Calculated properties

LC-ωPBE-D3(BJ)/SMD//B3LYP-D4 run on aqueous cleavage of the Ti-N bond of Ti(NH2)3-NHTi(NH2)3 (a cluster model of a nitrogen-rich nitride of Ti) by HF2⁻, 3 additional explicit water molecules, 1 M etchant, pathway in which the metal first binds the incoming group (remark: this method missed its lab check; the metal has fewer neighbors than in many solids, so may react far more easily than its film; the metal may hold too few waters; ωB97M-V's barriers on metals are below measured ones; forms with a further bridge, which can be much lower, were left out) finished: Gibbs free energy of activation ΔG‡ at 25 °C for the greatest climb from the reactants or any previously reached minimum (whether or not on the path) = 53.7 kJ/mol, base-10 logarithm of the per-bond Eyring rate in s⁻¹ at 25 °C and an etchant concentration of 1 mol L⁻¹ = 3.4
ωB97M-V/C-PCM//B3LYP-D4 run on wet-etch reaction in which HF in water breaks the Si-Si bond of silicon modeled as a Si(OH)3-SiH3 cluster, 1 further explicit water, etchant at 1 mol/L, associative path (remark: this method missed its lab check) finished: activation free energy at 25 °C (largest rise from the reactants or any earlier minimum) = 110.2 kJ/mol, base-10 logarithm of the per-bond Eyring rate in s⁻¹ at 25 °C and an etchant concentration of 1 mol L⁻¹ = -6.5
LC-ωPBE-D3(BJ)/SMD//B3LYP-D4 run on aqueous oxidation of the Si-C bond of SiF3-CH3 (a cluster model of a low-k organosilicate) by H2O2 with F⁻, extra explicit H2O: 3, etchant: 1 M and preassociated, oxidation: multistep (remark: this method missed its lab check) finished: Gibbs free energy of activation ΔG‡ at 25 °C for the greatest climb from the reactants or any previously reached minimum (whether or not on the path) = 161.3 kJ/mol, common logarithm of the transition-state theory (TST) rate per bond per second with 1 molar pre-associated etchant at 25 °C = -15.5
LC-ωPBE-D3(BJ)/SMD//B3LYP-D4 run on reaction of the HF2⁻ anion with GeH(SiH3)F–SiH3 (model compound for SiGe) that cleaves the Ge–Si linkage in water, 3 extra explicit H2O, [etchant] = 1 M, associative alternative to the lowest pathway found (remark: this method missed its lab check; ωB97M-V's barriers for Ge and SiGe are far above those from measured etch rates) finished: activation free energy at 25 °C (largest rise from the reactants or any earlier minimum) = 160.9 kJ/mol
ωB97M-V/SMD//B3LYP-D4 run on reaction of OH⁻(aq) with the low-k SiOCH model cluster Si(OSiH3)(CH3)2-OSiH3 that cleaves the Si–O bond, 3 additional explicit H₂O, etchant at 1 mol L⁻¹, associative reaction path (remark: this method missed its lab check) finished: activation free energy at 25 °C (largest rise from the reactants or any earlier minimum) = 63.1 kJ/mol, base-10 logarithm of the per-bond Eyring rate in s⁻¹ at 25 °C and an etchant concentration of 1 mol L⁻¹ = 1.7, log_10 of the per-bond second-order Eyring rate constant (M⁻¹ s⁻¹) at 25 °C in the dilute limit = 1.7
LC-ωPBE-D3(BJ)/SMD//B3LYP-D4 run on Si-N bond-breaking reaction in wet etching of silicon nitride by aqueous HF plus H3O⁺ (cluster model Si(NHSiH3)2F-NHSiH3), 3 extra explicit H2O, [preassociated etchant] = 1 M, associative alternative to the lowest-energy path found (remark: this method missed its lab check; ωB97M-V's Si-N barriers are far below those from measured etch rates) finished: activation free energy at 25 °C (largest rise from the reactants or any earlier minimum) = 43.8 kJ/mol
ωB97M-V/C-PCM//B3LYP-D4 run on SiH(SiH3)2-GeH3 + HO2⁻ reaction in aqueous solution (Si–Ge bond oxidation, SiGe cluster model), multistep oxidation in 1 M etchant with 3 extra explicit solvent waters (remark: this method missed its lab check; ωB97M-V's barriers for Ge and SiGe are far above those from measured etch rates) finished: activation free energy at 25 °C (largest rise from the reactants or any earlier minimum) = 41.2 kJ/mol, base-10 logarithm of the per-bond Eyring rate in s⁻¹ at 25 °C and an etchant concentration of 1 mol L⁻¹ = 5.6
LC-ωPBE-D3(BJ)/SMD//B3LYP-D4 run on aqueous cleavage of the Si-C bond of Si(OH)3-CH2NH2 (a cluster model of a low-k film, as made or after a plasma) by acid hydrolysis with H3O⁺, 3 extra explicit H2O, [etchant] = 1 M, associative alternative to the lowest pathway found (remark: this method missed its lab check) finished: activation free energy at 25 °C (largest rise from the reactants or any earlier minimum) = 168.9 kJ/mol
ωB97M-V/SMD//B3LYP-D4 run on SiF3–OSiH3 + H2O (aqueous Si–O cleavage assisted by H3PO4, SiO2 cluster model), 3 additional explicit H₂O, etchant at 1 mol L⁻¹, associative reaction path (remark: this method missed its lab check) finished: activation free energy at 25 °C (largest rise from the reactants or any earlier minimum) = 46.7 kJ/mol, base-10 logarithm of the per-bond Eyring rate in s⁻¹ at 25 °C and an etchant concentration of 1 mol L⁻¹ = 4.6, log_10 of the per-bond second-order Eyring rate constant (M⁻¹ s⁻¹) at 25 °C in the dilute limit = 4.6
PBE0-D3(BJ)/SMD//B3LYP-D4 run on the aqueous cleavage of the Si-O bond of SiF3-OSiH3 (a cluster model of SiO2) by HF with H3O⁺, 3 further explicit waters, etchant at 1 mol/L, its parts already together, an alternative to the lowest path found, associative path (remark: this method missed its lab check) finished: activation free energy at 25 °C (largest rise from the reactants or any earlier minimum) = 54.8 kJ/mol
ωB97M-V/SMD//B3LYP-D4 run on the aqueous cleavage of the Si-O bond of Si(OSiH3)F2-OSiH3 (a cluster model of SiO2) by H2SO4, 3 further explicit waters, etchant at 1 mol/L, its parts already together, associative path (remark: this method missed its lab check) finished: activation free energy at 25 °C (largest rise from the reactants or any earlier minimum) = 70.5 kJ/mol, common logarithm of the transition-state theory (TST) rate per bond per second with 1 molar pre-associated etchant at 25 °C = 0.4
ωB97M-V/C-PCM//B3LYP-D4 run on the aqueous cleavage of the Si-Si bond of Si(SiH3)(OH)2-SiH3 (a cluster model of silicon) by HF2⁻, 3 further explicit waters, etchant at 1 mol/L, associative path (remark: this method missed its lab check) finished: activation free energy at 25 °C (largest rise from the reactants or any earlier minimum) = 44.7 kJ/mol, base-10 logarithm of the per-bond Eyring rate in s⁻¹ at 25 °C and an etchant concentration of 1 mol L⁻¹ = 5.0
r2SCAN-D4/SMD//B3LYP-D4 run on Si–N bond cleavage in Si(NHSiH3)2F-NHSiH3 (silicon nitride cluster model) via acid hydrolysis with aqueous H3O⁺, 3 extra explicit H2O, [etchant] = 1 M, associative alternative to the lowest pathway found (remark: this method missed its lab check; ωB97M-V's Si-N barriers are far below those from measured etch rates) finished: activation free energy at 25 °C (largest rise from the reactants or any earlier minimum) = 52.9 kJ/mol
r2SCAN-D4/SMD//B3LYP-D4 run on Ge-Ge bond cleavage in GeF3-GeH3 (a cluster model of germanium) by HF2⁻ in aqueous solution, 3 additional explicit H₂O, etchant at 1 mol L⁻¹, associative reaction path (remark: this method missed its lab check; B3LYP-D4 and ωB97M-V disagree, so the saddle may be misplaced; ωB97M-V's barriers for Ge and SiGe are far above those from measured etch rates) finished: activation free energy at 25 °C (largest rise from the reactants or any earlier minimum) = 117.1 kJ/mol, base-10 logarithm of the per-bond Eyring rate in s⁻¹ at 25 °C and an etchant concentration of 1 mol L⁻¹ = -7.7
ωB97M-V/SMD//B3LYP-D4 run on aqueous cleavage of the Si-Si bond of SiH-Si under the dimer of a nine-atom cage cut from Si(100) and capped with H (a cluster model of silicon) by HF, 1 M etchant, +3 explicit H2O, direct reaction, no adduct formed (remark: this method missed its lab check; rough, as its top isn't a saddle) finished: activation free energy at 25 °C (largest rise from the reactants or any earlier minimum) = 114.5 kJ/mol, base-10 logarithm of the per-bond Eyring rate in s⁻¹ at 25 °C and an etchant concentration of 1 mol L⁻¹ = -7.3, log_10 of the per-bond second-order Eyring rate constant (M⁻¹ s⁻¹) at 25 °C in the dilute limit = -7.3
DLPNO-CCSD(T)/CBS//B3LYP-D4 plus ωB97M-V/SMD solvation run on Si–N bond cleavage by aqueous OH⁻ in the silicon nitride cluster model SiF3-N(SiH3)2, 3 extra explicit H2O, [etchant] = 1 M, associative alternative to the lowest pathway found (remark: this method missed its lab check; rough, as a constrained structure stands in for a saddle; ωB97M-V's Si-N barriers are far below those from measured etch rates) finished: activation free energy at 25 °C (largest rise from the reactants or any earlier minimum) = 87.5 kJ/mol
DLPNO-CCSD(T)/CBS//B3LYP-D4 plus ωB97M-V/SMD solvation run on the aqueous cleavage of the Si-N bond of SiF3-NH2 (a cluster model of silicon nitride) by HF2⁻, 3 further explicit waters, etchant at 1 mol/L, an alternative to the lowest path found, associative path (remark: this method missed its lab check; rough, as a constrained structure stands in for a saddle; ωB97M-V's Si-N barriers are far below those from measured etch rates) finished: activation free energy at 25 °C (largest rise from the reactants or any earlier minimum) = 60.6 kJ/mol
ωB97M-V/SMD//B3LYP-D4 run on aqueous cleavage of the Si-O bond of Si(OSiH3)2(SiH3)-OSiH3 (a cluster model of silicon's native oxide) by HF2⁻, 3 additional explicit H₂O, etchant at 1 mol L⁻¹, associative reaction path (remark: this method missed its lab check) finished: activation free energy at 25 °C (largest rise from the reactants or any earlier minimum) = 51.3 kJ/mol, base-10 logarithm of the per-bond Eyring rate in s⁻¹ at 25 °C and an etchant concentration of 1 mol L⁻¹ = 3.8, log_10 of the per-bond second-order Eyring rate constant (M⁻¹ s⁻¹) at 25 °C in the dilute limit = 3.8
ωB97M-V/C-PCM//B3LYP-D4 run on aqueous cleavage of the Ga-O bond of Ga(OH)2(H2O)-OIn(OH)2(H2O) (a cluster model of an oxide of In, Ga, Zn or Sn, such as IGZO or ITO) by oxalic acid, 3 additional explicit water molecules, 1 M etchant, pathway in which the metal first binds the incoming group (remark: this method missed its lab check; the metal has fewer neighbors than in many solids, so may react far more easily than its film; the metal may hold too few waters; ωB97M-V's barriers on metals are below measured ones; forms with a further bridge, which can be much lower, were left out) finished: activation free energy at 25 °C (largest rise from the reactants or any earlier minimum) = 50.2 kJ/mol, base-10 logarithm of the per-bond Eyring rate in s⁻¹ at 25 °C and an etchant concentration of 1 mol L⁻¹ = 4.0
LC-ωPBE-D3(BJ)/SMD//B3LYP-D4 run on the aqueous cleavage of the Si-O bond of Si(CH3)2(OH)-OSi(OH)3 (a cluster model of a low-k organosilicate) by water, 3 further explicit waters, in pure water, a second alternative to the lowest path found, associative path (remark: this method missed its lab check) finished: activation free energy at 25 °C (largest rise from the reactants or any earlier minimum) = 142.6 kJ/mol
ωB97M-V/C-PCM//B3LYP-D4 run on aqueous oxidation of the Si-Si bond of SiH(OSiH3)2-SiH3 (a cluster model of silicon's native oxide) by peracetic acid, multistep oxidation in 1 M etchant with 3 extra explicit solvent waters (remark: this method missed its lab check) finished: activation free energy at 25 °C (largest rise from the reactants or any earlier minimum) = 91.8 kJ/mol, base-10 logarithm of the per-bond Eyring rate in s⁻¹ at 25 °C and an etchant concentration of 1 mol L⁻¹ = -3.3
ωB97M-V/C-PCM//B3LYP-D4 run on the aqueous cleavage of the Si-O bond of Si(OH)2F-OSi(OH)3 (a cluster model of SiO2) by OH⁻, 4 further explicit waters, etchant at 1 mol/L, associative path (remark: this method missed its lab check) finished: activation free energy at 25 °C (largest rise from the reactants or any earlier minimum) = 45.5 kJ/mol, base-10 logarithm of the per-bond Eyring rate in s⁻¹ at 25 °C and an etchant concentration of 1 mol L⁻¹ = 4.8
LC-ωPBE-D3(BJ)/SMD//B3LYP-D4 run on Si-Si cleavage by HF2⁻(aq) in SiGe modeled as the SiH2(OH)-Si(SiH3)2GeH3 cluster, 3 additional explicit H₂O, etchant at 1 mol L⁻¹, associative reaction path (remark: this method missed its lab check; rough, as its top isn't a saddle) finished: activation free energy at 25 °C (largest rise from the reactants or any earlier minimum) = 77.8 kJ/mol, base-10 logarithm of the per-bond Eyring rate in s⁻¹ at 25 °C and an etchant concentration of 1 mol L⁻¹ = -0.8
ωB97M-V/C-PCM//B3LYP-D4 run on aqueous cleavage of the Si-O bond of Si(OPO(OH)2)(OSiH3)2-OSiH3 (a cluster model of SiO2) by HF, 3 additional explicit H₂O, etchant at 1 mol L⁻¹, associative reaction path (remark: this method missed its lab check) finished: activation free energy at 25 °C (largest rise from the reactants or any earlier minimum) = 42.5 kJ/mol, base-10 logarithm of the per-bond Eyring rate in s⁻¹ at 25 °C and an etchant concentration of 1 mol L⁻¹ = 5.3